DFT results

Crystal, Symmetry, System, Functional, Approximate Ta share of the projected DOS at the Fermi level [%], Approximate N share of the projected DOS at the Fermi level [%], Approximate W share of the projected DOS at the Fermi level [%]
Ta2N (tantalum heminitride), P-3m1, "randomly distributed substitutional W on Ta sites, Ta-site fraction 5%, overall site fraction 3.0/100", r²SCAN on PBEsol geometries, 89, 5, 6